Simulation summary

formula  space group  method  calculated E_onset − Eg [eV]  direct absorption onset at α = 10 μm⁻¹ [eV]  absorption coefficient at 589 nm from direct transitions [per μm]  ideal solar cell efficiency η (thickness L = 0.5 μm, direct absorption) [%]
VTi2ScO6  No. 1  r2SCAN+U shifted to the HSE06 gap  0.14  1.97  23  23.6